First-principles data

* cassiterite (SnO$_{2}$), antimony at the tin position paired with gallium at the tin position, in its lowest form at each charge: HSE06 (remark: the pair may not be bound; the supercell may bias an open shell's anisotropy; its two charges lie on unlike sites or axes; not checked against measurements) transition level above the valence band top at a hydrostatic volume change of +1.5% (+2/+1) 0.063 eV, transition level above the valence band top at +2% biaxial strain in the (001) plane (+2/+1) 0.091 eV, transition level above the valence band top at -1% strain under uniaxial stress along [100] (+2/+1) 0.020 eV, transition level above the valence band top at +1% strain under uniaxial stress along [100] (+2/+1) 0.033 eV